Simulation summary

C10H10CdCl2N2S2 [Fdd2, #43] | r²SCAN+rVV10 | formation energy per atom -0.19 eV/atom
SrCaAl [Pnma] | DFT-r2SCAN | cell volume per atom 35.0 Å³ per atom
HfSnO4 [I4_1/a, #88] | DFT-r2SCAN | ab-plane effective electron mass 0.40 m_e | electron effective mass along the c axis 0.50 m_e
AuAlCr4S8 [F-43m, #216] | DFT-HSE06 | calculated electronic band gap 2.05 eV
Nb3Ga2C [P4132] | DFT-r2SCAN | DOS(EF) 0.26 per eV per atom
La2Mg6Ge3 [P-62m] | DFT-r2SCAN | L* (CIELAB colour) 81 | a* 4 | CIE 1976 b* coordinate 4 | C* 6
Y8IrCu2 [C2/m] | DFT-r2SCAN | plasma frequency ωp 1.83 eV | Fermi-surface rms average of vF 2.26 ×10⁵ m/s | product of electrical resistivity ρ and carrier mean free path λ 35.0 ×10⁻¹⁶ Ω m² | lowest free-carrier plasma energy 1.75 eV | ħω_p (max) 1.93 eV | ρ0λ along the best axis 30.3 ×10⁻¹⁶ Ω m²
Cs3Li2YBr9 [P-3m1] | r²SCAN+rVV10 | nearest-neighbour Li–Br distance 2.64 Å | nearest-neighbour Y–Br distance 2.76 Å | nearest-neighbour Cs–Br distance 3.82 Å